Calculated properties

1. chalcopyrite AgGaS2: r2SCAN meta-GGA ρ 4.66 g/cm³, energy relative to the most stable decomposition products -71 meV per atom, crystal binding energy relative to isolated atoms 3.54 eV/atom; vs expt.: density = 4.7 g/cm³
2. Zr3Cd3O [#227]: r²SCAN+rVV10 ρ 8.18 g/cm³, energy relative to the most stable decomposition products 39 meV per atom, crystal binding energy relative to isolated atoms 4.46 eV/atom, N(E_F) 0.54 per eV per atom
3. Ruddlesden-Popper Sr2TiO4 [I4/mmm]: r2SCAN meta-GGA ρ 5.01 g/cm³, energy relative to the most stable decomposition products -11 meV per atom, crystal binding energy relative to isolated atoms 6.14 eV/atom; vs expt.: density = 4.7 g/cm³
4. NiRhAs [#99]: r2SCAN meta-GGA ρ 9.62 g/cm³, energy relative to the most stable decomposition products 217 meV per atom, crystal binding energy relative to isolated atoms 4.53 eV/atom, N(E_F) 0.28 per eV per atom; vs expt.: NiRhAs (zaccariniite, Cu2Sb type, P4/nmm): density = 10.19 g/cm³ (calculated from X-ray cell)
5. PtCu [#123]: r2SCAN meta-GGA ρ 15.93 g/cm³, energy relative to the most stable decomposition products 31 meV per atom, crystal binding energy relative to isolated atoms 4.94 eV/atom, N(E_F) 0.79 per eV per atom; vs expt.: PtCu (hongshiite, R-3m): density = 15.75 g/cm³
6. Ca3MgV12O32 [C2/m]: HSE06 hybrid DFT ρ 3.36 g/cm³, energy relative to the most stable decomposition products 29 meV per atom
7. MnPd5 [#189]: r2SCAN meta-GGA ρ 10.83 g/cm³, energy relative to the most stable decomposition products 30 meV per atom, crystal binding energy relative to isolated atoms 4.18 eV/atom, N(E_F) 0.76 per eV per atom
8. CaBi2Te4 [#166]: r²SCAN+rVV10 ρ 6.67 g/cm³, energy relative to the most stable decomposition products 23 meV per atom, crystal binding energy relative to isolated atoms 3.19 eV/atom
9. Sc5Al [#65]: r2SCAN meta-GGA ρ 3.03 g/cm³, energy relative to the most stable decomposition products 56 meV per atom, crystal binding energy relative to isolated atoms 4.10 eV/atom, N(E_F) 0.54 per eV per atom
10. orthorhombic NiGe [Pnma]: r2SCAN meta-GGA ρ 8.20 g/cm³, energy relative to the most stable decomposition products -38 meV per atom, crystal binding energy relative to isolated atoms 4.53 eV/atom, N(E_F) 0.29 per eV per atom
11. 1T-RhTe2: vdW-DF-cx ρ 8.40 g/cm³, energy relative to the most stable decomposition products 28 meV per atom, N(E_F) 0.54 per eV per atom; vs expt.: density = 8.26 g/cm³ (X-ray density)
12. ErCd3 [#63]: r2SCAN meta-GGA ρ 9.19 g/cm³, energy relative to the most stable decomposition products -24 meV per atom, N(E_F) 0.41 per eV per atom
13. wulfenite (PbMoO4) [#88]: r2SCAN meta-GGA ρ 6.78 g/cm³, energy relative to the most stable decomposition products -88 meV per atom, crystal binding energy relative to isolated atoms 5.26 eV/atom; vs expt.: density = 6.7 g/cm³ (tetragonal, 298 K)
14. CaMo2O4 [#227]: r²SCAN+U+rVV10 ρ 5.19 g/cm³, energy relative to the most stable decomposition products 56 meV per atom
15. Cu2CdSiSe3S [#8]: r2SCAN meta-GGA ρ 5.18 g/cm³, energy relative to the most stable decomposition products 7 meV per atom, crystal binding energy relative to isolated atoms 3.52 eV/atom
16. FeGe53 [#216]: r2SCAN meta-GGA ρ 5.26 g/cm³, energy relative to the most stable decomposition products 37 meV per atom, crystal binding energy relative to isolated atoms 3.86 eV/atom, N(E_F) 0.07 per eV per atom